First-principles data

Q: What does r2SCAN+U+rVV10 give for Br₄Cl₂PdV₂ (space group C2/m, No. 12)?
A: The theoretical band gap is 0.7 eV.

Task: estimate the hybrid DFT (HSE06) result for AgCuF6 (space group P312).
Answer: theoretical band gap 2.3 eV